Computed values

Q: What does HSE06 give for the (101̄1) facet of CoAs₂O₆ (P3̄1m, no. 162) (9.1 Å thick layer) (remark: not the ground state)?
A: The VBM depth below vacuum is 8.3 eV.

Task: estimate the HSE12 result for a 2D sheet of SnZnS₂ (remark: doubtful).
Answer: VBM depth below vacuum 6.5 eV

Task: estimate the PBEsol result for the (110) facet of NaAlSe₂ (I4̄2d, no. 122) (9.4 Å thick layer) (remark: doubtful: this method may have relaxed the cell to another structure than the given one).
Answer: VBM depth below vacuum 5.5 eV

Task: estimate the LDA result for the (010) facet of CsPbAs (R3m, no. 160) (15.3 Å thick layer).
Answer: VBM depth below vacuum 3.1 eV

Q: What does vdW-DF2 give for the (010) facet of Hg₃S₂Se (Cc, no. 9) (6.3 Å thick layer)?
A: The VBM depth below vacuum is 5.5 eV.

Q: What does PBEsol give for the (001) facet of SrPtH₄ (Immm, no. 71) (3.5 Å thick layer)?
A: The VBM depth below vacuum is 5.8 eV.

Q: What does LDA give for the (010) surface of InAl3P4 (Cm) (5.9 Å film)?
A: The VBM depth below vacuum is 5.9 eV.

Task: estimate the r2SCAN result for the (112̄0) facet of Ca₂LaBiO₆ (R3̄, no. 148) (6.0 Å thick layer).
Answer: VBM depth below vacuum 5.8 eV

Q: What does r2SCAN give for the (001) facet of LuVO₄ (P2/c, no. 13) (7.6 Å thick layer)?
A: The VBM depth below vacuum is 7.7 eV.

Q: What does HSE06 give for the (001) surface of SrH4N2 (I41/amd) (10.9 Å film)?
A: The VBM depth below vacuum is 4.8 eV.

Task: estimate the SOGGA result for a (010)-oriented slab of AcLaS₄ (thickness ≈ 8 Å, indices referred to the ordered cell).
Answer: VBM depth below vacuum 4.3 eV

Task: estimate the SG4 result for the (010) facet of Cs₂SrSn₂Se₄ (C2/m, no. 12) (4.2 Å thick layer) (remark: doubtful: the cells may differ in a second way, such as a distortion that only some of them made, so their differences needn't come from the stated change).
Answer: VBM depth below vacuum 4.1 eV

Q: What does LDA give for the (101̄0) facet of MgPb₃S₄ (R3̄m, no. 166) (5.8 Å thick layer)?
A: The VBM depth below vacuum is 4.9 eV.

Task: estimate the MS0 result for the (0001) facet of La₂Se₃ (R3̄c, no. 167) (13.0 Å thick layer).
Answer: VBM depth below vacuum 6.9 eV

Q: What does EV93 give for the (010) facet of Li₂PbGeS₃Se (Cm, no. 8) (13.8 Å thick layer)?
A: The VBM depth below vacuum is 4.8 eV.

Task: estimate the TASK result for the (001) surface of PbTe2 (Pnnm) (11.8 Å film).
Answer: VBM depth below vacuum 4.3 eV